According to DFT (r2SCAN), Sc2ZrN3 [P-3m1, trigonal] has a wavelength at the reflectance minimum of 570 nm and a dip reflectance of 3 %.
At the r2SCAN+rVV10 level, C10H11BrN3O3Re [P-1] shows a cell volume per atom of 10.8 A^3/atom.